Simulation summary

Compound & System & Method & Remark & q_B(C), the net Bader charge [e] \\
\hline
C_i in the amorphous HfO2 plus amorphous SiO2 stack between TiN(001) electrodes, with an excess O areal density of 1.7 nm⁻² & in the electrode's outer plane at interface 1 (with the amorphous HfO2), 8.6×10¹³ per cm² & PBEsol & one site in one model & -0.80 \\